DFT results

Task: estimate the r2SCAN result for ScMgNi2 (P4/mmm).
Answer: shear modulus G 42.9 GPa, tensile modulus 113 GPa, transverse contraction ratio 0.32, ρ_calc 5.26 g/cc, bulk modulus of elasticity 102 GPa and AU 0.87